Calculated properties

According to ωB97X-D3(BJ), gaseous NCl2 (name: nitrogen dichloride) has an E_ZPE of 0.113 eV.

According to ωB97X-D3(BJ), gaseous TiEtCl⁺ (doublet, cation of: chloro(ethyl)titanium) has an E_ZPE of 1.759 eV.

According to ωB97X-D3(BJ), gaseous MgCpH⁺ (doublet, cation of: (cyclopentadienyl)hydridomagnesium) has an E_ZPE of 2.335 eV.

According to ωB97X-D3(BJ), gaseous POBr (name: bromooxophosphorus) has an E_ZPE of 0.126 eV.